First-principles data

Formula, Space group, System, Functional, Remark, Result
In2SeS, P-6m2, -, PBE+D3(BJ), -, elastic stiffness c13 13.67 GPa; elastic stiffness c33 37.66 GPa; elastic stiffness c44 11.51 GPa
In2PAs, "P3m1, trigonal", -, LDA, doubtful, elastic stiffness c13 35.63 GPa; elastic stiffness c33 115.3 GPa; elastic stiffness c44 25.49 GPa
MoAs, "I41md, tetragonal", on the lattice of NbAs, LDA, -, elastic stiffness c13 102.0 GPa; elastic stiffness c33 207.3 GPa; elastic stiffness c44 79.22 GPa
CdH2O2, P-3m1, -, LDA, -, elastic stiffness c13 35.83 GPa; elastic stiffness c33 77.05 GPa; elastic stiffness c44 21.66 GPa; isotropic Poisson ratio (VRH) 0.314